rVV10 predicts that In2Ga2S3Se (R3m) has a hole effective mass (harmonic mean over directions) of 0.257 m0, a Hill shear modulus of 16.27 GPa, a Young's modulus (Voigt–Reuss–Hill average) of 41.73 GPa, a stiffness matrix element C11 of 76.79 GPa and a stiffness matrix element C12 of 25.45 GPa. DFT-LDA gives half-Heusler NbIrGe (F-43m) (remark: doubtful) a hole effective mass (harmonic mean over directions) of 0.655 m0.